- adsorbate-free Ru(0001), surface Ru atom (bonded to H and 9 Ru, and to Cl of the adsorbate; 0.1 Å above the adsorbate-free surface's top heavy atom) beside the adsorbed product of the step SiH2Cl* → SiH2* + Cl* (earlier: SiH2Cl2 dissociates at its bond to Cl), coverage 0.99 per nm²: PBEsol ΔSCF on r²SCAN+rVV10 geometries (remark: its lab check passed, but had no case like this; two H had left the Si atom beforehand, which the equation doesn't show; the product may have lower forms) core-level Ru 3d5/2 binding energy (from the Fermi level, calibrated to one measured line) 279.83 eV, core-level Ru 3d5/2 binding-energy shift (relative to the substrate's own line) -0.17 eV
- pristine RuAl (110) facet, surface Ru atom (bonded to H, 6 Al and 4 Ru, and to C and Ga of the adsorbate; 0.2 Å above the adsorbate-free surface's top heavy atom) beside intact adsorbed GaEt3, coverage 1.00 per nm²: PBEsol ΔSCF on r²SCAN+rVV10 geometries (remark: its lab check passed, but had no case like this; partly dissociated, with a bond stretched by over 18%; its calibration, in a metal, may not carry over; at best metastable, as a reacted form is lower) core-level Ru 3d5/2 binding energy (from the Fermi level, calibrated to one measured line) 278.81 eV